DFT results

1. YRu2Ge2 (I4/mmm): r2SCAN L* (CIELAB colour) 72, CIELAB a* (+ red, − green) 1, CIE 1976 b* coordinate 4, C* 4
2. Ca3Pd4P4 (Pmmm): r2SCAN L* (CIELAB colour) 66, CIELAB a* (+ red, − green) 6, CIE 1976 b* coordinate 0.00, C* 6
3. V-Co-Ni compound V12Co3Ni (Pmmm, No. 47): r2SCAN L* (CIELAB colour) 87, CIELAB a* (+ red, − green) -2, CIE 1976 b* coordinate 6, C* 6
4. lanthanum copper silicide (La2Cu5Si3) (Ibam, No. 72): r2SCAN L* (CIELAB colour) 71, CIELAB a* (+ red, − green) 5, CIE 1976 b* coordinate 0.00, C* 5
5. platinum gallium arsenide (Pt3Ga2As) (Cmcm, No. 63): r2SCAN L* (CIELAB colour) 78, CIELAB a* (+ red, − green) 2, CIE 1976 b* coordinate 3, C* 4
6. Ac2MnScO6 (P4/mmm): r2SCAN+U L* (CIELAB colour) 39, CIELAB a* (+ red, − green) -1, CIE 1976 b* coordinate -7, C* 7
7. Zr-Pd-Sn compound ZrPd4Sn (Cmmm, No. 65): r2SCAN L* (CIELAB colour) 74, CIELAB a* (+ red, − green) 0.00, CIE 1976 b* coordinate 2, C* 2
8. V-Mo compound VMo3 (Fm-3m, No. 225): r2SCAN L* (CIELAB colour) 81, CIELAB a* (+ red, − green) 0.00, CIE 1976 b* coordinate 2, C* 2
9. Sr-Ru-Al compound SrRuAl11 (C2/m, No. 12): r2SCAN L* (CIELAB colour) 86, CIELAB a* (+ red, − green) 1, CIE 1976 b* coordinate 1, C* 1
10. scandium gallium oxide (Sc3GaO) (Cmcm, No. 63): r2SCAN L* (CIELAB colour) 72, CIELAB a* (+ red, − green) 0.00, CIE 1976 b* coordinate 1, C* 1
11. Cu2Au4Zn (I4/mmm): r2SCAN L* (CIELAB colour) 87, CIELAB a* (+ red, − green) 1, CIE 1976 b* coordinate 9, C* 10
12. BaSrAs4 (Pm): r2SCAN+rVV10 L* (CIELAB colour) 65, CIELAB a* (+ red, − green) 1, CIE 1976 b* coordinate -1, C* 1